Simulation summary

formula; space group; system; functional; result
LaPo; Fm-3m; -; r²SCAN; "density of states within about 0.2 eV of the Fermi level 0.763 states/eV per atom; mean Fermi velocity 6.064 10⁵ m/s"
Hf₄N₃; R3̄m, #166; ε_biax = -1.5% in the (0001) plane; TM; density of states within about 0.2 eV of the Fermi level 0.396 states/eV per atom
InMg₅Ni; P4/mmm, #123; +1.5% (001) biaxial strain, out-of-plane dimension fixed; r²SCAN; "density of states within about 0.2 eV of the Fermi level 0.385 states/eV per atom; energy relative to the unstrained cell 3.034 meV/atom; mean in-plane stress, positive in tension 1.637 GPa"
Au₄HfScSi₂; Amm2, #38; -; HSE06; density of states within about 0.2 eV of the Fermi level 0.221 states/eV per atom
Cr₂PdTe₆; P3̄1m, #162; at 8 GPa; HSE06; "density of states within about 0.2 eV of the Fermi level 0.262 states/eV per atom; spin polarisation near the Fermi level 16.75 %; largest spin moment on one atom 3.003 μB"
Ni₂PdSn; P4/mmm, #123; -; PBEsol; "density of states within about 0.2 eV of the Fermi level 0.595 states/eV per atom; mean Fermi velocity 1.691 10⁵ m/s; shear modulus (Hill average) 78.83 GPa; Young's modulus (Hill average) 207.0 GPa; elastic constant C11 268.8 GPa; elastic constant C12 146.3 GPa"
Ba₂PdRhSn₄; Amm2, #38; at 3 GPa; PBEsol; density of states within about 0.2 eV of the Fermi level 0.428 states/eV per atom
Ti2PbN; R-3m; -; rev-vdW-DF2; "density of states within about 0.2 eV of the Fermi level 0.588 states/eV per atom; mean Fermi velocity 4.421 10⁵ m/s"
RhPd3; Cmmm; -; MS0; "density of states within about 0.2 eV of the Fermi level 1.556 states/eV per atom; mean Fermi velocity 2.930 10⁵ m/s"
Ag7Al; Fmmm; +4.5% shear strain between [010] and [100]; LDA; density of states within about 0.2 eV of the Fermi level 0.288 states/eV per atom
Cu₃Ti₂; Cmcm, #63; +4.5% [001]/[100] shear strain; PBEsol; "density of states within about 0.2 eV of the Fermi level 0.732 states/eV per atom; spin polarisation near the Fermi level -8.91 %; largest spin moment on one atom 0.293 μB; energy relative to the unstrained cell 6.132 meV/atom; shear stress 3.222 GPa"
GeNi₃PtSi; P6̄m2, #187; with the lattice vectors of CoNi₃SiGe; rSCAN; density of states within about 0.2 eV of the Fermi level 0.490 states/eV per atom